Computed values

[DFT-LDA] GaAlNP (space group R3m), neutral P vacancy, 28-atom cell, from the pure elements (remark: doubtful: it includes the strain energy of another functional's geometry): E_form = 2.2 eV
[DFT-LDA] Cd5S3Se2 (space group I-4m2), (100) surface, 8.4 Å film: E_vac − E_VBM = 6.0 eV